α-quartz SiO2 (P3221), C on Si's site next to F on O's site, charge +1 | r²SCAN | Bader partial charge q on one oxygen atom lying 1.7 Å from the defect center: -1.38 e | average Bader charge of 2 O atoms 1.8 Å from the defect center: -1.35 e | Bader partial charge q on one silicon atom lying 2.7 Å from the defect center: 3.24 e | Bader partial charge q on one silicon atom lying 3.0 Å from the defect center: 3.24 e | average Bader charge of 2 O atoms 3.2 Å from the defect center: -1.60 e | Bader partial charge q on one silicon atom lying 3.2 Å from the defect center: 3.23 e